First-principles data

* Ti(N(CH3)2)3Cp adsorbed on Si/Ti-terminated C54-TiSi2(131) (axes a < b < c): rev-vdW-DF2 (remark: some starts fell apart, so it may be short-lived) shortest Ti–Si bond length between adsorbate and surface 2.95 Å, d_min(Ti_ads-Ti_surf) 3.35 Å, shortest N–Ti bond length between adsorbate and surface 2.20 Å, shortest C–Ti bond length between adsorbate and surface 2.33 Å, d_max(Ti-N) within the adsorbate 2.07 Å, d_max(C-N) within the adsorbate 1.48 Å
* TiCl3/TiSi(210) (Si termination, lattice parameters b < c < a): rev-vdW-DF2 shortest Ti–Si bond length between adsorbate and surface 2.49 Å, d_min(Ti_ads-Ti_surf) 3.12 Å, shortest Cl–Ti bond length between adsorbate and surface 2.47 Å, d_max(Ti-Cl) within the adsorbate 2.35 Å
* Ti(CH3CH(CH3)O)2 adsorbed on Si/Ti-terminated Ti5Si3(0001): rev-vdW-DF2 (remark: the program warned about an electronic state) shortest Ti–Si bond length between adsorbate and surface 2.57 Å, d_min(Ti_ads-Ti_surf) 2.61 Å, shortest O–Ti bond length between adsorbate and surface 2.03 Å, carbon–carbon bond length in the adsorbate 1.52 Å, d_Ti–O of the adsorbed species 2.00 Å, d_C–O of the adsorbed species 1.45 Å
* TiBr4 on clean CoSi2(111) with a Si-Co-Si trilayer termination, molecularly adsorbed at 0.91 per nm²: r2SCAN+rVV10 (remark: partly dissociated, with a bond stretched by over 18%; at best metastable, as a reacted form is lower in r2SCAN+rVV10) shortest bond from adsorbate Ti to surface Si 2.87 Å, shortest bond from adsorbate Br to surface Co 2.61 Å, shortest bond from adsorbate Br to surface Si 2.45 Å, shortest bond from adsorbate Ti to surface Co 2.38 Å, largest Δd(Br-Ti) on adsorption 0.575 Å